DFT-HSE06 gives NpSn3 in P4/mmm, #123 a density of states within about 0.4 eV of the Fermi level of 0.419 states/eV per atom and a largest spin moment on one atom of 3.784 μB. In the lab, NpSn3 (Pm-3m) shows an ordered moment of 0.28 μB (for Np). DFT-r2SCAN predicts that TiNbMo14 in Cmmm, #65 has a density of states within about 0.4 eV of the Fermi level of 0.548 states/eV per atom. BEEF-vdW gives Ba2MnS4 in Fmmm (remark: not the ground state) a density of states within about 0.4 eV of the Fermi level of 0.669 states/eV per atom and a largest spin moment on one atom of 3.001 μB. HISS gives Sr2Y4Au4ZnAgIn6 in Imm2, #44 (in the Ca2Y4Au4ZnAgIn6 lattice) a density of states within about 0.4 eV of the Fermi level of 0.268 states/eV per atom. rMS-RPBEl predicts that vanadium digermanide in Fddd, #70 has a density of states within about 0.4 eV of the Fermi level of 0.516 states/eV per atom. DFT-PBEsol predicts that Nb6MoCo5 in Immm has a density of states within about 0.4 eV of the Fermi level of 1.014 states/eV per atom, a spin polarisation near the Fermi level of 5.06 % and a largest spin moment on one atom of 1.344 μB. DFT-r2SCAN gives tungsten in I4/mmm, #139 a density of states within about 0.4 eV of the Fermi level of 0.653 states/eV per atom. MS1 gives Co2Ni3Cu2Al7 in Amm2, #38 a density of states within about 0.4 eV of the Fermi level of 0.359 states/eV per atom. DFT-PBEsol gives La2Y4Li5Cu in I4/mmm, #139 a density of states within about 0.4 eV of the Fermi level of 1.187 states/eV per atom. DFT-r2SCAN predicts that Cd6SnS3Se4 in Cm has a density of states within about 0.4 eV of the Fermi level of 0.054 states/eV per atom. DFT-r2SCAN gives Rb2CoF4 in I4/mmm (spins ferromagnetic) (remark: doubtful: the run may have ended in a false, metastable or unconverged electronic or spin state) a density of states within about 0.4 eV of the Fermi level of 0.401 states/eV per atom and a spin polarisation near the Fermi level of -100 %. HISS predicts that Hf4Zn2In5 in P2/m, #10 has a density of states within about 0.4 eV of the Fermi level of 0.250 states/eV per atom. r2SCAN+D3(BJ) gives MoSeTe in Pm, #6 (ε_biax = -1.5% in the (001) plane) a density of states within about 0.4 eV of the Fermi level of 0.258 states/eV per atom, an energy relative to the unstrained cell of 5.803 meV/atom and a mean in-plane stress, positive in tension of -2.669 GPa. DFT-PBEsol predicts that CrPd9Ag2 in P4/mmm, #123 (ferromagnetic (100) sheets with alternating magnetization) has a density of states within about 0.4 eV of the Fermi level of 1.139 states/eV per atom, a largest spin moment on one atom of 2.750 μB and an energy relative to the ferromagnetic start of -6.09 meV per Cr atom. DFT-r2SCAN gives SrCa2Pd9 in R-3m (remark: doubtful: the average over energy may be far from the value at the Fermi level itself, and can even change the other way) a density of states within about 0.4 eV of the Fermi level of 0.595 states/eV per atom. vdW-DF3-opt1 predicts that Nb2SSeTe2 in P3m1, #156 (ordered, space group P3m1, 8% unlike pairs) has a density of states within about 0.4 eV of the Fermi level of 0.712 states/eV per atom. DFT-PBEsol gives InAl3As4 in Pmmm, #47 a density of states within about 0.4 eV of the Fermi level of 0.428 states/eV per atom and an energy relative to the I4/mmm order of -9.910 meV/atom. r2SCAN+rVV10 gives niobium diselenide in P63/mmc, #194 (+3% strain applied along the [1-100] axis) a density of states within about 0.4 eV of the Fermi level of 0.610 states/eV per atom. DFT-PBEsol gives MnNi7 in R-3m, #166 a density of states within about 0.4 eV of the Fermi level of 1.518 states/eV per atom, a spin polarisation near the Fermi level of -35.45 %, a shear modulus (Hill average) of 100.2 GPa, a Young's modulus (Hill average) of 260.1 GPa, an elastic constant C11 of 379.6 GPa and an elastic constant C12 of 148.7 GPa. DFT-HSE06 gives InGa6N4As3 in R3m, #160 (ε_biax = -1% in the (0001) plane) a density of states within about 0.4 eV of the Fermi level of 0.075 states/eV per atom, an energy relative to the unstrained cell of 2.319 meV/atom and a mean in-plane stress, positive in tension of -2.264 GPa. DFT-PBEsol predicts that Sr2Ni2SnSi3 in Cm, #8 (-0.75% strain applied along the [100] axis) has a density of states within about 0.4 eV of the Fermi level of 0.446 states/eV per atom, an energy relative to the unstrained cell of 0.326 meV/atom and a uniaxial stress, positive in tension of -0.741 GPa. r2SCAN+D3(BJ)-ATM predicts that ZrMoSi2C4 in P3m1, #156 (ordered, space group P3m1, 40% unlike pairs) (remark: doubtful: the average over energy may be far from the value at the Fermi level itself, and can even change the other way) has a density of states within about 0.4 eV of the Fermi level of 0.352 states/eV per atom. TASK predicts that AgMoP2S6 in P2/c has a density of states within about 0.4 eV of the Fermi level of 0.160 states/eV per atom. DFT-r2SCAN predicts that TiAg6Al5 in Cmmm has a density of states within about 0.4 eV of the Fermi level of 0.409 states/eV per atom. HSE12s gives TaNbPt14 in P-1, #2 a density of states within about 0.4 eV of the Fermi level of 0.548 states/eV per atom. r2SCAN+D3(BJ) gives W2V2S5Te3 in Pm, #6 (ε_biax = -2.25% in the (100) plane) a density of states within about 0.4 eV of the Fermi level of 0.507 states/eV per atom, an energy relative to the unstrained cell of 7.355 meV/atom and a mean in-plane stress, positive in tension of -2.592 GPa. DFT-r2SCAN predicts that Cr4AgHgSe8 in F-43m has a density of states within about 0.4 eV of the Fermi level of 0.292 states/eV per atom, a spin polarisation near the Fermi level of 48.20 %, a shear modulus (Hill average) of 18.86 GPa, a Young's modulus (Hill average) of 52.02 GPa, an elastic constant C11 of 91.64 GPa and an elastic constant C12 of 61.61 GPa. DFT-PBEsol gives Ir2Bi5O12 in C2/m (+0.75% shear strain between [001] and [010]) a density of states within about 0.4 eV of the Fermi level of 0.313 states/eV per atom, an energy relative to the unstrained cell of 0.107 meV/atom and a shear stress of 0.320 GPa. DFT-r2SCAN predicts that Mg2ZrTaN4 in Cmmm, #65 has a density of states within about 0.4 eV of the Fermi level of 0.111 states/eV per atom and an energy relative to the P2/m order of -26.59 meV/atom. DFT-PBEsol predicts that Al2PAs in P-3m1, #164 has a density of states within about 0.4 eV of the Fermi level of 0.199 states/eV per atom. DFT-PBEsol predicts that AuNiF6 in P3 has a density of states within about 0.4 eV of the Fermi level of 0.451 states/eV per atom, a spin polarisation near the Fermi level of -31.24 %, a largest spin moment on one atom of 1.326 μB and an energy relative to the R-3 order of -6.857 meV/atom. DFT-PBEsol predicts that Nb3TiSi2Sn2 in P-6m2 has a density of states within about 0.4 eV of the Fermi level of 0.520 states/eV per atom, a shear modulus (Hill average) of 55.20 GPa, a Young's modulus (Hill average) of 145.3 GPa, a highest zone-centre vibration of the computed cell of 428.9 cm⁻¹, an energy relative to the P3m1 order of 0.132 meV/atom and a Poisson's ratio (Hill average) of 0.317.